First-principles data

Compound & Symmetry & System & Functional & Remark & Result \\
\hline
uncovered W(100) substrate & - & one impact of a neutral 25 eV He atom, incidence ⊥ surface, top-layer W 0.93 Å off the incident axis, another W 1.44 Å off it at depth 1.5 Å, slab T = 0 K, depth from the top host atom (+ below, − above) & r2SCAN molecular dynamics & one trajectory, not a mean & projectile depth at 12.5 fs 0.12 Å; projectile depth at 14.6 fs 0.44 Å; projectile depth at 22 fs 1.38 Å; projectile depth at 55.8 fs 4.78 Å; projectile depth at 112.9 fs 4.24 Å; projectile depth at 186.1 fs 4.79 Å \\
rutile GeO2 & P42/mnm & Zr on Ge's site next to a vacancy of Ge, in the lowest form on its migration path & GGA-PBEsol & a rival form or path lies close; not checked against measurements & relaxation volume in charge state -4 with the Fermi level at the valence band maximum 21.6 Å³; relaxation volume of the defect with charge -4, electron chemical potential at the CBM -11.3 Å³ \\
6-cation-layer unsupported (101) slab of anatase TiO2 (space group I41/amd) & - & p(2×1), clean surfaces, 1 substitutional Al at Ti sites with 1 F at O sites per 39 Å² cell, dopants in the middle of the film & r2SCAN+rVV10 & not checked against measurements & mean Δ bond vector, doped vs undoped, cation layer 1 from the surface, symmetrized over both faces 0.01 Å; mean Δ bond vector, doped vs undoped, cation layer 2 from the surface, symmetrized over both faces 0.02 Å; mean Δ bond vector, doped vs undoped, cation layer 3 from the surface, symmetrized over both faces 0.07 Å \\
magnesium oxide (MgO) & - & complex of a vacancy on the O sublattice and substitutional Ti on the Mg site, lowest-energy configuration for each charge state & DD-r2SCAN & the supercell may bias an open shell's anisotropy; not checked against measurements & lowest principal value of the elastic dipole tensor for q = -1, EF = E_VBM (positive = expansive) 5.3 eV; median eigenvalue of Pij for q = -1 and EF = Ev (positive = lattice expansion) 11.3 eV; largest principal value of the elastic dipole tensor in charge state -1 with the Fermi level at the VBM (positive for lattice expansion) 11.3 eV \\